Calculated properties

tetragonal KLaNb₂O₆ (P4/mmm, No. 123) / vdW-DF / density of states within about 0.2 eV of the Fermi energy 0.281 states/eV per atom
fcc beryllium / AM05 / density of states within about 0.2 eV of the Fermi energy 0.088 states/eV per atom
TaNb (P4/nmm), -3% biaxial strain in the (001) plane / DFT (PBE) / density of states within about 0.2 eV of the Fermi energy 1.401 states/eV per atom / strain energy 24.84 meV per atom / average in-plane normal stress (+ tensile, − compressive) -7.707 GPa
rhombohedral Hf₂Ti₂N₃ (R3m, No. 160) / DFT (PBEsol) / density of states within about 0.2 eV of the Fermi energy 0.617 states/eV per atom / DOS spin polarization near E_F -5.78 % / largest atomic spin magnetic moment 0.134 Bohr magnetons